DFT results

- orthorhombic GaB4P4Sb in #44: LDA (remark: doubtful: it includes the strain energy of another functional's geometry) formation energy -0.10 eV per atom